We ran HSE06 on r²SCAN geometries on the nearest metal to an H on metal at an O vacancy holding one H (charge -1; with two electrons trapped on metals) in amorphous InGaZnO4 (cooled at 3 K/ps) (remark: such values missed their lab check; a learned potential made the glass; most sites may ionize in a larger cell; some sites include a lasting rearrangement of the glass; most sites are probably less stable than at charge +1) and found that its mean abs(C_Q) of ⁷¹Ga for 7 sites with Ga as that atom is 23.4 MHz, its magnitude of the weakest ⁷¹Ga NMR quadrupolar coupling C_Q among 7 such Ga sites is 12.5 MHz, its magnitude of the strongest ⁷¹Ga NMR quadrupolar coupling C_Q among 7 such Ga sites is 31.4 MHz and its 1σ spread in the absolute ⁷¹Ga quadrupole coupling constant C_Q across 7 sites where the atom is Ga is 6.6 MHz.
When the nearest metal to an H on metal at an O vacancy holding one H (charge +1) in amorphous gallium-zinc oxide (1:5 Ga:Zn) is calculated with r²SCAN (remark: such values missed their lab check; a learned potential made the glass; some sites include a lasting rearrangement of the glass), the magnitude of the strongest ⁷¹Ga NMR quadrupolar coupling C_Q among 10 such Ga sites is 29.0 MHz and the 1σ spread in the absolute ⁷¹Ga quadrupole coupling constant C_Q across 10 sites where the atom is Ga is 7.2 MHz.